Computed values

## InPS2Se2 [P1]
AFQMC results
cohesive energy: 3.305 eV atom⁻¹

## Sr2TeI2 [R-3m]
AFQMC results
cohesive energy: 3.694 eV atom⁻¹

## CBrN [I4mm]
AFQMC results
cohesive energy: 4.086 eV atom⁻¹

## COS [R3m]
AFQMC results
cohesive energy: 4.944 eV atom⁻¹

## strontium selenide (Sr2Se3) [P-1]
AFQMC results
cohesive energy: 3.998 eV atom⁻¹

## lead tin selenide (PbSnSe2) [Amm2]
AFQMC results
cohesive energy: 3.495 eV atom⁻¹

## CS2 [R-3m]
AFQMC results
cohesive energy: 4.184 eV atom⁻¹

## CsBH2F2 [P-4m2], ordering with Pmm2 symmetry, 0% of pairs unlike
AFQMC results
cohesive energy: 4.046 eV atom⁻¹

## BSeS [P-1]
AFQMC results
cohesive energy: 4.163 eV atom⁻¹

## CIN [R3m]
AFQMC results
cohesive energy: 4.050 eV atom⁻¹

## KBaSb [F-43m]
AFQMC results
cohesive energy: 2.805 eV atom⁻¹

## InSiGe2C3N [Pm]
AFQMC results
cohesive energy: 5.253 eV atom⁻¹